First-principles data

CrWCN in P3m1, trigonal, oxygen atom occupying a nitrogen lattice site ($\mathrm{O_{N}}$), site fraction 1/9 by DFT-LDA (remark: doubtful: it includes the strain energy of another functional's geometry) => substitution energy E$_{sub}$ 0.9 eV
LiBiF4 in I41/a, O substituting for F, 1 in 16 by GGA-PBEsol => substitution energy E$_{sub}$ 3.6 eV
ordered Ba$_{0.5}$Ca$_{0.5}$HfO$_{3}$ in Imm2, orthorhombic, chlorine atom occupying an oxygen lattice site ($\mathrm{Cl_{O}}$) (site 2 of 3), site fraction 1/18 by r2SCAN+rVV10 => substitution energy E$_{sub}$ 5.1 eV
GdCo9Si2 in I41/amd, Ni substituting for Co (12-fold site), 1 in 18 by r²SCAN (remark: doubtful: it includes the strain energy of another functional's geometry) => substitution energy E$_{sub}$ -0.3 eV
MgLaSn$_{2}$ in I-42m, tetragonal, zinc atom occupying a magnesium lattice site ($\mathrm{Zn_{Mg}}$), site fraction 1/8 by GGA-PBEsol => substitution energy E$_{sub}$ 0.6 eV
MnHfF$_{6}$ in Fm-3m, cubic, yttrium atom occupying a hafnium lattice site ($\mathrm{Y_{Hf}}$), site fraction 1/4 by r2SCAN-L (remark: doubtful: it includes the strain energy of another functional's geometry) => substitution energy E$_{sub}$ 0.4 eV
Pb$_{5}$Sn$_{2}$S$_{5}$Se$_{2}$ in Cm, monoclinic, bismuth atom occupying a lead lattice site ($\mathrm{Bi_{Pb}}$) (site 1 of 5), site fraction 1/15 by PET-MAD-S 1.6 (machine-learned potential) => substitution energy E$_{sub}$ 0.9 eV
alpha-cadmium diphosphide, cobalt atom occupying a phosphorus lattice site ($\mathrm{Co_{P}}$) (site 2 of 2), site fraction 1/16 by r2SCAN+rVV10 => substitution energy E$_{sub}$ 2.8 eV
ordered SnS$_{0.5}$Se$_{0.5}$ in R3m, rhombohedral, indium atom occupying a tin lattice site ($\mathrm{In_{Sn}}$) (next to 3 S), site fraction 1/14 by HSE (remark: doubtful: it includes the strain energy of another functional's geometry) => substitution energy E$_{sub}$ 0.0 eV
orthorhombic platinum monosilicide in Pnma, orthorhombic, sodium atom occupying a silicon lattice site ($\mathrm{Na_{Si}}$), site fraction 1/16 by SOGGA (remark: doubtful: it includes the strain energy of another functional's geometry) => substitution energy E$_{sub}$ 1.2 eV
SrCd$_{2}$Ge$_{2}$ in I4/mmm, tetragonal, antimony atom occupying a germanium lattice site ($\mathrm{Sb_{Ge}}$), site fraction 1/10 by r²SCAN => substitution energy E$_{sub}$ 0.0 eV
Ti$_{5}$VC$_{3}$N$_{3}$ in Pm, monoclinic, chlorine atom occupying a nitrogen lattice site ($\mathrm{Cl_{N}}$) (next to 5 Ti and 1 V), site fraction 1/6 by DFT-LDA (remark: doubtful: it includes the strain energy of another functional's geometry) => substitution energy E$_{sub}$ 3.5 eV
AISe in R-3m, rhombohedral, cobalt atom occupying a silver lattice site ($\mathrm{Co_{Ag}}$), site fraction 1/7 by GGA-PBEsol => substitution energy E$_{sub}$ 0.5 eV
Sr2Pd3CuSb4 in P-4m2, Sn substituting for Sb (site 3 of 3), 1 in 16 by GGA-PBEsol => substitution energy E$_{sub}$ 0.3 eV
SrCuGa2Al in I-4m2, Au substituting for Cu, 1 in 5 by r²SCAN => substitution energy E$_{sub}$ -0.8 eV
Ta$_{2}$AuAl in Immm, orthorhombic, platinum atom occupying a gold lattice site ($\mathrm{Pt_{Au}}$), site fraction 1/9 by optPBE-vdW (remark: doubtful: it includes the strain energy of another functional's geometry) => substitution energy E$_{sub}$ -1.0 eV
Pd3S in Cmcm, Mo substituting for Pd (10-fold site), 1 in 24 by vdW-DF-cx (remark: doubtful: it includes the strain energy of another functional's geometry) => substitution energy E$_{sub}$ 0.4 eV
beta-SeO2 in Pmc21, Fe substituting for Se (site 2 of 2), 1 in 8 by r2SCAN-L (remark: doubtful: it includes the strain energy of another functional's geometry) => substitution energy E$_{sub}$ -0.5 eV
ordered Mg$_{0.25}$Zn$_{0.75}$Cu in P4/mmm, tetragonal, indium atom occupying a zinc lattice site ($\mathrm{In_{Zn}}$) (site 3 of 3), site fraction 1/12 by vdW-DF-cx (remark: doubtful: it includes the strain energy of another functional's geometry) => substitution energy E$_{sub}$ 0.6 eV
indium sulphide in R-3c, rhombohedral, tellurium atom occupying a sulfur lattice site ($\mathrm{Te_{S}}$), site fraction 1/24 by DFT-LDA (remark: doubtful: it includes the strain energy of another functional's geometry) => substitution energy E$_{sub}$ 1.2 eV
Y2NiAl4Si2 in C2/m, Pd substituting for Ni, 1 in 4 by r²SCAN => substitution energy E$_{sub}$ -0.3 eV
CaCuO2 in P4/mmm, Te substituting for Ca, 1 in 8 by r²SCAN => substitution energy E$_{sub}$ 6.1 eV
zinc orthosilicate-V in Imma, orthorhombic, gold atom occupying a silicon lattice site ($\mathrm{Au_{Si}}$), site fraction 1/4 by SCAN+rVV10 (remark: doubtful: it includes the strain energy of another functional's geometry) => substitution energy E$_{sub}$ 11.2 eV
ScHfRhZn in P4mm, tetragonal, indium atom occupying a zinc lattice site ($\mathrm{In_{Zn}}$), site fraction 1/8 by r²SCAN => substitution energy E$_{sub}$ 0.0 eV
δ-AuSn in P63/mmc, V substituting for Au, 1 in 16 by GGA-PBEsol => substitution energy E$_{sub}$ 1.2 eV
Al$_{4}$NP$_{3}$ in Cm, monoclinic, germanium atom occupying an aluminum lattice site ($\mathrm{Ge_{Al}}$) (site 3 of 4), site fraction 1/16 by optB88-vdW (remark: doubtful: it includes the strain energy of another functional's geometry) => substitution energy E$_{sub}$ 2.5 eV
WAl12 in Im-3, Hg substituting for Al, 1 in 24 by r2SCAN+SOC => substitution energy E$_{sub}$ 0.7 eV
LiNbO2 in P63/mmc, Sb substituting for Nb, 1 in 8 by SCAN+rVV10 (remark: doubtful: it includes the strain energy of another functional's geometry) => substitution energy E$_{sub}$ 6.8 eV
ZrIn$_{2}$Al in I4/mmm, tetragonal, gallium atom occupying an aluminum lattice site ($\mathrm{Ga_{Al}}$), site fraction 1/9 by HSE => substitution energy E$_{sub}$ -0.2 eV
Ca$_{2}$Zn$_{3}$Ga$_{4}$Si in C222, orthorhombic, cadmium atom occupying a gallium lattice site ($\mathrm{Cd_{Ga}}$) (site 3 of 3), site fraction 1/12 by PET-MAD-S 1.6 (machine-learned potential) => substitution energy E$_{sub}$ 0.5 eV
ordered Cd$_{0.2}$Hg$_{0.4}$Zn$_{0.4}$Te in P1, triclinic, aluminum atom occupying a zinc lattice site ($\mathrm{Al_{Zn}}$) (site 2 of 2), site fraction 1/6 by r2SCAN+D3(BJ)-ATM (remark: doubtful: the k-mesh, or the interpolation on it, may be too coarse) => substitution energy E$_{sub}$ 0.9 eV
Sc$_{4}$SbS$_{2}$ in P2$_{1}$/m, monoclinic, chlorine atom occupying a sulfur lattice site ($\mathrm{Cl_{S}}$), site fraction 1/8 by HSE (remark: doubtful: it includes the strain energy of another functional's geometry) => substitution energy E$_{sub}$ 1.9 eV